Calculated properties

We ran r2SCAN+SOC on a neutral strontium vacancy in SrSnS2F in P4/nmm (40-atom cell, from the pure elements) (remark: doubtful) and found that its defect formation energy is 8.56 eV.